Simulation summary

[a collision-limit estimate on CCSD(T)//PBE0-D3(BJ)] gas-phase reaction SeMe(NEtMe) → SeMe + NEtMe (remark: not checked against measurements): log10(k∞,max/s⁻¹) at 200 °C = -3.5, log10(k∞,max/s⁻¹) at 300 °C = 0.4, log10(k∞,max/s⁻¹) at 400 °C = 3.1
[a collision-limit estimate on CCSD(T)//PBE0-D3(BJ)] gas-phase reaction Ti(NEtMe)(OMe)3 → Ti(NEtMe)(OMe)2 + OMe (remark: not checked against measurements): log10(k∞,max/s⁻¹) at 200 °C = -26.5, log10(k∞,max/s⁻¹) at 300 °C = -18.5, log10(k∞,max/s⁻¹) at 400 °C = -13.0
[a collision-limit estimate on ωB97M(2)//PBE0-D3(BJ)] the gas-phase reaction RuCp(SiH3)(CO)2 → RuCp(CO)2 + SiH3 (remark: not checked against measurements): log10(k∞,max/s⁻¹) at 200 °C = -16.7, log10(k∞,max/s⁻¹) at 300 °C = -10.5, log10(k∞,max/s⁻¹) at 400 °C = -6.2
[a collision-limit estimate on ωB97M-V//PBE0-D3(BJ)] the gas-phase reaction Hf(SiH3)Cl3 → HfCl3 + SiH3 (remark: not checked against measurements): log10(k∞,max/s⁻¹) at 200 °C = -10.3, log10(k∞,max/s⁻¹) at 300 °C = -5.4, log10(k∞,max/s⁻¹) at 400 °C = -2.0
[a collision-limit estimate on CCSD(T)//PBE0-D3(BJ)] gas-phase reaction Ge(nBu)Cl3 → GeCl3 + nBu (remark: not checked against measurements): log10(k∞,max/s⁻¹) at 200 °C = -16.4, log10(k∞,max/s⁻¹) at 300 °C = -10.0, log10(k∞,max/s⁻¹) at 400 °C = -5.5
[a collision-limit estimate on ωB97M(2)//PBE0-D3(BJ)] the gas-phase reaction SeHI → SeH + I (remark: not checked against measurements; spin-orbit coupling is treated only roughly): log10(k∞,max/s⁻¹) at 200 °C = -3.5, log10(k∞,max/s⁻¹) at 300 °C = -0.2, log10(k∞,max/s⁻¹) at 400 °C = 2.0
[a collision-limit estimate on r²SCAN-D4//PBE0-D3(BJ)] gas-phase reaction ZnClI → ZnCl + I (remark: not checked against measurements): log10(k∞,max/s⁻¹) at 200 °C = -17.7, log10(k∞,max/s⁻¹) at 300 °C = -11.8, log10(k∞,max/s⁻¹) at 400 °C = -7.6
[a collision-limit estimate on ωB97M-V//PBE0-D3(BJ)] gas-phase reaction AlF3(CO) → AlF3 + CO (remark: not checked against measurements): log10(k∞,max/s⁻¹) at 200 °C = 10.6, log10(k∞,max/s⁻¹) at 300 °C = 11.7, log10(k∞,max/s⁻¹) at 400 °C = 12.4
[a collision-limit estimate on ωB97M-V//PBE0-D3(BJ)] gas-phase reaction Pb(OH)4 → Pb(OH)3 + OH (remark: not checked against measurements): log10(k∞,max/s⁻¹) at 200 °C = -9.1, log10(k∞,max/s⁻¹) at 300 °C = -4.4, log10(k∞,max/s⁻¹) at 400 °C = -1.1
[a collision-limit estimate on CCSD(T)//PBE0-D3(BJ)] gas-phase reaction Al(SiH3)3 → Al(SiH3)2 + SiH3 (remark: not checked against measurements): log10(k∞,max/s⁻¹) at 200 °C = -13.7, log10(k∞,max/s⁻¹) at 300 °C = -8.3, log10(k∞,max/s⁻¹) at 400 °C = -4.6
[a collision-limit estimate on ωB97M-V//PBE0-D3(BJ)] gas-phase reaction ZnCl(OH) → ZnCl + OH (remark: not checked against measurements): log10(k∞,max/s⁻¹) at 200 °C = -27.2, log10(k∞,max/s⁻¹) at 300 °C = -19.5, log10(k∞,max/s⁻¹) at 400 °C = -14.0
[a collision-limit estimate on PBE0-D3(BJ)] gas-phase reaction InH3(CO) → InH3 + CO (remark: not checked against measurements; at the collision or kT/h limit): log10(k∞,max/s⁻¹) at 300 °C = 13.1
[a collision-limit estimate on r²SCAN-D4//PBE0-D3(BJ)] gas-phase reaction TiCl4(NH2Me) → TiCl4 + MeNH2 (remark: not checked against measurements): log10(k∞,max/s⁻¹) at 200 °C = 9.4, log10(k∞,max/s⁻¹) at 300 °C = 10.9, log10(k∞,max/s⁻¹) at 400 °C = 11.9
[a collision-limit estimate on ωB97M-V//PBE0-D3(BJ)] gas-phase reaction YCp2H → YCp2 + H (remark: not checked against measurements): log10(k∞,max/s⁻¹) at 200 °C = -19.3, log10(k∞,max/s⁻¹) at 300 °C = -13.1, log10(k∞,max/s⁻¹) at 400 °C = -8.8
[a collision-limit estimate on ωB97M(2)//PBE0-D3(BJ)] gas-phase reaction [ZnMe(OAc)]2 → 2 ZnMe(OAc) (remark: not checked against measurements): log10(k∞,max/s⁻¹) at 200 °C = 9.2, log10(k∞,max/s⁻¹) at 300 °C = 10.9, log10(k∞,max/s⁻¹) at 400 °C = 12.1
[a collision-limit estimate on ωB97M-V//PBE0-D3(BJ)] the gas-phase reaction [AlMe2(OtBu)]2 → 2 AlMe2(OtBu) (remark: not checked against measurements): log10(k∞,max/s⁻¹) at 200 °C = -6.9, log10(k∞,max/s⁻¹) at 300 °C = -2.0, log10(k∞,max/s⁻¹) at 400 °C = 1.4